pristine (-111) facet of m-HfO2, one impact of a neutral 15 eV Ar atom, incident along the normal, aimed at a point 0.1 Å from the highest atom, which is O, on a line that passes 0.10 Å from O at the top and 1.82 Å from Hf 0.9 Å below the top, slab at 0 K; RPBE on r2SCAN geometries (remark: not checked against measurements; one trajectory, not a mean); total-energy difference, final state (relaxed slab, departed species at rest) minus initial state (undisturbed slab, free projectile) 2.44 eV
bare Si(100), with buckled dimers (p(2×2)), one impact of a neutral 5 eV Cl atom, incident along the normal, aimed at a point 0.1 Å from the highest Si atom, on a line that passes 0.10 Å from Si at the top and 1.82 Å from Si 1.4 Å below the top, slab at 0 K; PBEsol on r2SCAN geometries (remark: not checked against measurements; one trajectory, not a mean); lasting energy change (of the relaxed slab holding the Cl and whatever left it, at rest, over the untouched slab and the free projectile) -3.92 eV
amorphous SiO2 with free OH at a surface density of 1.4 groups/nm², one impact of a neutral 35 eV Ar atom, incident along the normal, aimed at a point 0.1 Å from the highest Si atom, on a line that passes 1.28 Å from O at the top and 1.96 Å from H 0.1 Å above the top, slab at 0 K; RPBE on r2SCAN geometries (remark: not checked against measurements; a longer run might end differently; one trajectory, not a mean; a learned potential made the glass); total-energy difference, final state (relaxed slab, departed species at rest) minus initial state (undisturbed slab, free projectile) 3.52 eV
bare Si0.5Ge0.5(100)-p(2×2) with asymmetric dimers, one impact of a neutral 25 eV Ar atom, incident along the normal, aimed at a point 0.1 Å from the highest atom, which is Ge, on a line that passes 0.09 Å from Ge at the top and 1.84 Å from Ge 1.7 Å below the top, slab at 0 K; RPBE on r2SCAN geometries (remark: not checked against measurements; a longer run might end differently; one trajectory, not a mean); total-energy difference, final state (relaxed slab, departed species at rest) minus initial state (undisturbed slab, free projectile) 2.71 eV